InGaZnO4 (amorphous, quench rate = 3 K/ps), O atom (bonded to 1 In, 1 Ga and 1 Zn; 2.86 Å from the defect) at an O vacancy (charge 0; the missing O was bonded to 3 In; nearest metals In at 1.9 Å, In at 2.0 Å, In at 2.1 Å, Zn at 2.9 Å and Ga at 3.4 Å)
functional: r²SCAN
remark: such values missed their lab check; a learned potential made the glass
¹⁷O QCC (C_Q): 4.76 MHz
EFG asymmetry parameter η: 0.54